Calculated properties

At the r2SCAN level, AlLiMgZn in F-43m, cubic (spin polarisation off) shows a theoretical band-gap energy of 0.0 eV.
At the HSE06 level, FNSr2 in I4_1/amd, tetragonal shows a theoretical band-gap energy of 2.0 eV.
At the PBEsol level, InOSc3 in Pm-3m, cubic shows a theoretical band-gap energy of 0.0 eV.
At the r2SCAN+rVV10 level, BaCSi in P4/nmm, tetragonal shows a theoretical band-gap energy of 1.1 eV.
At the r2SCAN+rVV10 level, LiPb2NdS4 in Cmmm (remark: 4f levels left out) shows a theoretical band-gap energy of 1.1 eV.
At the r2SCAN level, AlCoNb4 in P4/mcc, tetragonal shows a theoretical band-gap energy of 0.0 eV.
According to HSE06+D3, CdI4Po2Sb2 in P3m1, trigonal has a theoretical band-gap energy of 0.8 eV.
According to HSE06, Ra2AcTaO6 in R3 has a theoretical band-gap energy of 4.9 eV.
According to DD-r2SCANH with spin-orbit coupling, KBaScH6 in F-43m has a theoretical band-gap energy of 5.2 eV.
According to r2SCAN, HgInGa3 in I4mm has a theoretical band-gap energy of 0.0 eV.
At the HSE06 level, Li4MgP2 in R-3m shows a theoretical band-gap energy of 1.3 eV.
At the HSE06 level, Cs3KO6Te2 in P-3m1, trigonal shows a theoretical band-gap energy of 4.6 eV.